First-principles data

| compound | symmetry | system | functional | remark | result |
|---|---|---|---|---|---|
| diamond cubic Si | Fd-3m | F interstitial paired with a Pt substitutional, ground-state configuration in each charge state | DFT-HSE06 | - | (0/-1) charge transition level above the VBM at +1.5% hydrostatic volume change 0.783 eV; charge transition level ε(0/-1) relative to the VBM at +2% biaxial strain in the (001) plane, most favorable defect orientation 0.599 eV; ε(0/-1) − E_VBM for the lowest-energy orientation under [110] uniaxial stress at +1% strain 0.716 eV |
| zircon (ZrSiO4) | - | H interstitial paired with P replacing Si, ground-state configuration in each charge state | DFT-HSE06 | not checked against measurements | (0/-2) charge transition level above the VBM at +1.5% hydrostatic volume change 5.785 eV; ε(0/-2) − E_VBM at -2% biaxial (001) strain 5.914 eV; ε(0/-2) − E_VBM at +2% biaxial (001) strain 5.825 eV; ε(0/-2) − E_VBM for the lowest-energy orientation under [100] uniaxial stress at -1% strain 5.890 eV; ε(0/-2) − E_VBM for the lowest-energy orientation under [100] uniaxial stress at +1% strain 5.873 eV |
| sinoite (Si2N2O) | - | Al replacing Si paired with Al replacing Si, ground-state configuration in each charge state | DFT-HSE06 | the supercell may bias an open shell's anisotropy; a charge isn't stable at this strain; not checked against measurements | (+1/0) charge transition level above the VBM at +1.5% hydrostatic volume change -0.025 eV; ε(+1/0) − E_VBM at +2% biaxial (001) strain -0.045 eV; thermodynamic transition level ε(+1/0) relative to the valence band maximum, uniaxial stress along [100] giving +1% strain -0.030 eV |